Electrons in PrAlH6 in R-3m was studied in r²SCAN + spin-orbit coupling, where its absolute Seebeck coefficient S(T = 600 K) at doping level N = 1e+18 cm⁻³ equals -564 μV K⁻¹, its absolute Seebeck coefficient S(T = 600 K) at doping level N = 1e+19 cm⁻³ equals -372 μV K⁻¹, its absolute Seebeck coefficient S(T = 600 K) at doping level N = 1e+20 cm⁻³ equals -210 μV K⁻¹ and its absolute Seebeck coefficient S(T = 600 K) at doping level N = 1e+21 cm⁻³ equals -85 μV K⁻¹.
Al2Se2S in Imm2 was studied in r²SCAN+rVV10, where its Al-projected mean phonon frequency equals 318 1/cm, its Se-projected mean phonon frequency equals 153 1/cm and its S-projected mean phonon frequency equals 240 1/cm.